## Mo-Rh-Zn compound MoRh2Zn (P4/mmm, No. 123)
r²SCAN+rVV10 results
density of states N(E) averaged over approximately E_F ± 0.2 eV: 0.576 states/eV per atom
⟨v_F⟩: 5.615 10⁵ m/s

## Ca-Ag compound Ca3Ag2 (P4/mbm, No. 127)
OFR2 results
density of states N(E) averaged over approximately E_F ± 0.2 eV: 0.751 states/eV per atom